Formula & Space group & System & Functional & Result & observed \\
\hline
niobium diarsenide (NbAs$_2$) & C2/m & +1.5% biaxial strain in (001), no Poisson relaxation & r2SCAN & frequency of the lowest Γ-point optical mode (negative values denote imaginary frequencies) 130.4 cm-1 & - \\
GaAl$_2$PAs$_2$ & I$\bar{4}$m2 & - & GFN1-xTB (tight binding) & frequency of the lowest Γ-point optical mode (negative values denote imaginary frequencies) 64.20 cm-1 & - \\
ordered Ba$_{0.5}$Sr$_{0.5}$F & R$\bar{3}$m & (0001) in-plane biaxial strain of -1.5% & PBEsol & frequency of the lowest Γ-point optical mode (negative values denote imaginary frequencies) 72.02 cm-1 & - \\
AlB$_5$P$_5$As & Pm & -1% [010] uniaxial strain & r2SCAN & frequency of the lowest Γ-point optical mode (negative values denote imaginary frequencies) 68.07 cm-1 & - \\
Hf$_2$N$_2$Se & P6$_3$/mmc & +1.5% biaxial strain in (0001), no Poisson relaxation & r2SCAN & frequency of the lowest Γ-point optical mode (negative values denote imaginary frequencies) 48.38 cm-1 & - \\
Sr$_2$MgSb$_2$ & Cmc2$_1$ & -1.6% [001] uniaxial strain & HSE06 & frequency of the lowest Γ-point optical mode (negative values denote imaginary frequencies) 60.88 cm-1 & - \\
RbLi₂As & R-3m, No. 166 & - & PBEsol & frequency of the lowest Γ-point optical mode (negative values denote imaginary frequencies) 44.56 cm-1; directionally averaged lattice thermal conductivity κ$_L$ at 300 K 1.875 W m-1 K-1; in-plane (⊥ c) lattice thermal conductivity at 300 K 2.462 W m-1 K-1; c-axis κ$_{lat}$ at 300 K 0.703 W m-1 K-1; directionally averaged lattice thermal conductivity at 300 K without isotope scattering 1.903 W m-1 K-1 & - \\
orthorhombic ruthenium diboride & - & (100) in-plane biaxial strain of -0.5% & MACE-MPA-0 (machine-learned potential) & frequency of the lowest Γ-point optical mode (negative values denote imaginary frequencies) 154.3 cm-1 & - \\
chalcopyrite CuBSe$_2$ & I$\bar{4}$2d & (100) in-plane biaxial strain of -4.5% & PBEsol & frequency of the lowest Γ-point optical mode (negative values denote imaginary frequencies) 52.41 cm-1 & - \\
K$_4$H$_3$F & I4/mmm & - & PBEsol & frequency of the lowest Γ-point optical mode (negative values denote imaginary frequencies) 88.85 cm-1 & - \\
KCa$_4$Sb$_3$ & P4/mmm & - & PBEsol & frequency of the lowest Γ-point optical mode (negative values denote imaginary frequencies) -26.86 cm-1 & - \\
LaNiBi & F$\bar{4}$3m & - & r2SCAN & frequency of the lowest Γ-point optical mode (negative values denote imaginary frequencies) 107.6 cm-1 & - \\
ScAgZn$_2$ & Fm$\bar{3}$m & - & HSE06 & frequency of the lowest Γ-point optical mode (negative values denote imaginary frequencies) 124.7 cm-1 & - \\
thortveitite-type In2Ge2O7 & C2/m & - & PBEsol & frequency of the lowest Γ-point optical mode (negative values denote imaginary frequencies) -65.84 cm-1; ⟨ε$_∞$⟩ 3.996; long-wavelength index of refraction (isotropic average) 1.999 & - \\
WNb2C2Si & P63/mmc & - & PET-OMat-S (machine-learned potential) & frequency of the lowest Γ-point optical mode (negative values denote imaginary frequencies) 55.93 cm-1 & - \\
ordered PbZn$_2$S$_{2.5}$Se$_{0.5}$ & R3m & - & PBEsol & frequency of the lowest Γ-point optical mode (negative values denote imaginary frequencies) -27.47 cm-1 & - \\
GaAl$_3$BAs$_5$ & R3m & - & PET-OMat-S (machine-learned potential) & frequency of the lowest Γ-point optical mode (negative values denote imaginary frequencies) 48.63 cm-1 & - \\
Ba3P2O8 & R-3m & - & PBEsol & frequency of the lowest Γ-point optical mode (negative values denote imaginary frequencies) 59.57 cm-1; directionally averaged lattice thermal conductivity κ$_L$ at 300 K 1.621 W m-1 K-1; in-plane (⊥ c) lattice thermal conductivity at 300 K 1.465 W m-1 K-1; c-axis κ$_{lat}$ at 300 K 1.933 W m-1 K-1; directionally averaged lattice thermal conductivity at 300 K without isotope scattering 1.625 W m-1 K-1 & - \\
2H-silicon carbide & P6$_3$mc & [1$\bar{1}$00]–[0001] shear strain: +4.5% & PBEsol & frequency of the lowest Γ-point optical mode (negative values denote imaginary frequencies) 252.8 cm-1; directionally averaged lattice thermal conductivity κ$_L$ at 300 K 470.9 W m-1 K-1; in-plane (⊥ c) lattice thermal conductivity at 300 K 495.4 W m-1 K-1; c-axis κ$_{lat}$ at 300 K 422.0 W m-1 K-1; directionally averaged lattice thermal conductivity at 300 K without isotope scattering 531.9 W m-1 K-1 & unstrained SiC (4H, P63mc): thermal conductivity 345 W/(m K) (single crystal, along c, 300 K, semi-insulating); unstrained SiC (6H, P63mc): thermal conductivity 4.9 W/(cm K), or 490 W/(m K) (in the basal plane, 298 K); unstrained SiC (α, P63mc): thermal conductivity 500 W/(m K) (298 K) \\
tantalum arsenide (TaAs) & I4$_1$md & [001]–[110] shear strain: +3% & MACE-MPA-0 (machine-learned potential) & frequency of the lowest Γ-point optical mode (negative values denote imaginary frequencies) 110.9 cm-1 & - \\
ordered Mg$_{0.2}$Cd$_{0.8}$Se & I$\bar{4}$m2 & - & BEEF-vdW & frequency of the lowest Γ-point optical mode (negative values denote imaginary frequencies) 29.74 cm-1 & - \\
ordered Si$_{0.5}$Sn$_{0.5}$ & P6$_3$mc & - & PBEsol & frequency of the lowest Γ-point optical mode (negative values denote imaginary frequencies) 34.77 cm-1 & - \\
ZrPt$_2$S$_2$Se$_4$ & C2/m & - & r²SCAN+D3(BJ) & frequency of the lowest Γ-point optical mode (negative values denote imaginary frequencies) -60.13 cm-1 & - \\
Ag$_2$GeTe$_2$S & Cmc2$_1$ & - & r2SCAN & frequency of the lowest Γ-point optical mode (negative values denote imaginary frequencies) 22.81 cm-1 & - \\